With PET-OMat-S (machine-learned potential), we obtain for S4SeSr6Te in No. 12 (at 1 GPa) an average volume per atom of 29.4 A^3/atom.